Within HSE06, RbBiSnBr6 in P312, no. 149 is found to have a calculated band gap of 3.14 eV. BaAg2Ga2 in I4/mmm, no. 139 was studied in r2SCAN, where its unscreened plasma energy of free electrons equals 4.39 eV, its least unscreened plasma energy over polarisations equals 3.98 eV, its lowest plasmon equals 10.32 eV, its plasmonic quality −ε1/ε2 at 633 nm equals 0.58, its sunlight absorbed by an opaque piece equals 38 % and its daylight through a 10 nm film equals 31 %.